Calculated properties

InAlSTe (Pm, no. 6), +0.5% biaxial strain in the (001) plane; PET-OMAD-S+D3(BJ) (machine-learned potential); volume: 23.7 Å³ per atom